1. alpha-Al2O3 (space group R-3c), Hf on Al's site next to Y on Al's site, charge 0, spin 1/2, about C3 symmetry, nucleus: Al with 6 O at 1.82 to 1.99 Å, 2.9 Å from the atom with the most spin, mean of 3 alike: PBEsol on HSE06 geometries (remark: the isotropic part lacks core polarization) ²⁷Al isotropic hyperfine coupling constant 9.70 MHz, axial part b of the aluminum-27 hyperfine interaction (A∥ = A_iso + 2b) 0.41 MHz
2. NH3 adsorbed on Rh(211) precovered with 1.7 hfac per nm², 1.78 nm² cell, hfac: hexafluoroacetylacetonate: rev-vdW-DF2 (remark: the layer has a lower arrangement that the search missed; the search may have missed a lower arrangement of the layer) net Bader charge of the adsorbate 0.23 e, adsorption-induced work function change -0.33 eV, highest harmonic vibrational frequency of the adsorbate 3440 cm-1
3. amorphous Ga-Zn oxide (Ga:Zn = 1:1), O atom (bonded to 2 Ga and 1 Zn at 1.81 to 1.97 Å), defect-free, quenched sample 4: HSE06 on r2SCAN geometries (remark: such values missed their lab check; a learned potential made the glass) C_Q (e²qQ/h) of ¹⁷O 5.20 MHz
4. α-cristobalite SiO2(101) slab bearing 4.9 single silanols (≡Si-OH) per square nanometer of surface, band of the antisymmetric Si-O stretch of OH bonded to Si (one mode per cell) at the reacting site after the step Si-O-H* + HfCl4 → Si-O-HfCl3* + HCl (earlier: SiCl4 binds at O-H and loses Cl as HCl, then H2O replaces the grafted group's Cl with OH, releasing HCl (three times)), simulation cell of 1.6 nm²: r2SCAN+rVV10 (remark: the product may have lower forms) average interatomic distance in the bonds that stretch 1.619 Å, Cartesian interatomic force constant along the bond 28.1 eV/Å², fraction of the band's vibrational character from the assigned motion 79 %
5. SiGe (space group F-43m) doped with 3.7×10²⁰ cm⁻³ Be occupying 1.56% of the Si sublattice, ordered alloy phase, periodic dopants in the neutral charge state, undoped r2SCAN lattice vectors, spin-orbit effects omitted: TASK on r2SCAN geometries (remark: the same calculation in HSE06 missed its lab check) calculated doping-induced band gap change between the host-like band edges -0.076 eV
6. nitrogen vacancy (V_N) in the vicinity of the Al2SiO5/GaN(0001) interface, 6.1 Å into the GaN from interface 2, the N face, (000-1), of GaN against Al2SiO5, at a site bonded to 4 Ga, Fermi level at the VBM of GaN, against N2 molecules: HISS (remark: one site in one model; not checked against measurements) E_form(q = +2) -0.59 eV, E_form(q = +1) 0.61 eV, E_form(q = 0) 4.68 eV, E_form(q = -1) 8.39 eV
7. reaction C2H4* → 2 CH2* on Al/Cu-terminated η2-CuAl(001) (axes b < c < a): harmonic transition-state theory on optB88-vdW//rev-vdW-DF2 (remark: the same calculation in rev-vdW-DF2 missed its lab check on barriers; a much lower path may exist) log10 k_f(200 °C) in s⁻¹ -11.8, log10 k_f(300 °C) in s⁻¹ -7.4, log10 k_f(400 °C) in s⁻¹ -4.3, log10 k_b (s⁻¹ per site, unit coverages) at 300 °C -6.0, log10 of the reactive sticking probability at 300 °C -11.6
8. Cl-terminated Ge(001)-(2×1) except at the reaction site, reaction BCl3(g) → BCl2* + Cl* (dissociative adsorption) at the two atoms of one dimer (bare Ge and bare Ge), surface supercell of 2.56 nm²: transition-state theory on RPBE//r2SCAN+rVV10 (remark: r2SCAN+rVV10 missed its lab check on barriers; a barrierless path may exist) log rate (base 10, s⁻¹ per free site) with the gas at 1 Torr as the initial state, at 300 °C -3.9, log rate (base 10, s⁻¹ per free site) with the gas at 1 Torr as the initial state, at 400 °C -3.1, log rate (base 10, s⁻¹ per free site) with the gas at 1 Torr as the initial state, at 500 °C -2.5
9. zinc-blende AlP (space group F-43m), O_P, charge state +1, O relaxed off-center: PBEsol (partly with r2SCAN force constants) + T-matrix (remark: not checked against measurements; the defect's scattering is probably a little low; a charged defect's resonance can depend on the cell's size) lowest resonant phonon-scattering frequency, sharp or broad, from the scattering phase shifts 5.9 THz
10. ferroelectric o-phase (Pca21) ZrO2 (001) layer between two grounded Mo (110) contacts, 8 cation planes thick, bcc Mo strained to fit the film, abrupt single-domain model, polarization counted from cubic fluorite, with 1/2 O removed and 1/2 F added for each outermost cation at its top interface, polarized away from the top interface: RPBE on r2SCAN+rVV10 geometries (remark: not checked against measurements) out-of-plane internal field E_int in the film (positive if parallel to the polarization) 0.2 MV/cm
11. bare WC(0001), ending in W, ordered monolayer of the phosphonic acid C18H39O3P (R-PO(OH)2 → RPO3H* + ½ H2, R = octadecyl), molecular coverage 4.55 nm⁻², 1 per periodic cell: rev-vdW-DF2 (remark: this kind of calculation missed its lab check; such changes were mostly too negative) overlayer-induced change in work function ΔW -2.90 eV
12. 4H-SiC (space group P63mc), Al on Si's site next to O on C's site, in its lowest form at each charge: DD-r2SCAN (remark: not checked against measurements) relaxation volume ΔV_rel of the +1 charge state, Fermi energy at the valence band edge 0.9 Å3, V_rel (q = +1, E_F = CBM) 1.4 Å3, slope of defect formation energy vs. (001) biaxial tensile strain, charge state +1, Fermi level at VBM -69 meV/%, ∂E_form/∂ε for [100] uniaxial loading with free lateral relaxation, tensile strain positive, charge +1, Fermi energy at the VBM -28 meV/%
13. P63mc 4H-SiC with 0.781% substitution of C by Te (3.8×10²⁰ cm⁻³), ordered neutral dopants, h site next to 4 Si, undoped-host r2SCAN lattice, site symmetry Cs, no SOC: TASK on r2SCAN geometries (remark: not checked against measurements; another form is close in energy, and other methods may prefer it; one dopant per cell can't show mixed charge states) number of delocalized host-band carriers per dopant atom 0.00
14. trigonal Al3Ni2 (space group P-3m1), sodium diffusion by exchange with a vacancy, substitutional on the Ni site, paired with V_Ni: PBEsol on r2SCAN geometries (remark: the same calculation in r2SCAN missed its lab check; an upper bound) diffusion activation energy at constant vacancy concentration 1.37 eV
15. breaking of the Si-N bond of Si(SiH3)2(NH2)-NHSiH3 by OH⁻ in water (silicon-rich nitride cluster model), microsolvated by 3 extra waters, 1 mol/L etchant, associative route: PBE0-D3(BJ)/SMD//B3LYP-D4 (remark: this method missed its lab check; ωB97M-V's Si-N barriers are far below those from measured etch rates) maximum Gibbs energy rise from the reactants or any minimum to a later transition state at 25 °C 60.5 kJ mol⁻¹, log10 k (Eyring, per bond, k in s⁻¹, 25 °C, 1 M etchant) 2.2
16. P21/c ZrO2 with 12.5% of the cations replaced by Sc and 6.25% by W, fully relaxed, single Zr26Sc4W2O64 SQS: r2SCAN+rVV10 average Born effective charge of Sc 4.03 e, average Born effective charge of Zr 5.33 e, average Born effective charge of W 6.76 e, average Born effective charge of O -2.63 e